{"compound": "barium manganese sulfide BaMnS2", "space_group": "P4/nmm, tetragonal", "method": "r²SCAN+rVV10", "total magnetic moment per atom [μB per atom]": 0.00}
{"compound": "zirconium nickel aluminum antimonide Zr2Ni2AlSb", "space_group": "I-42d, tetragonal", "method": "r²SCAN", "calculated minimum vertical band gap in the presence of SOC [eV]": 0.71}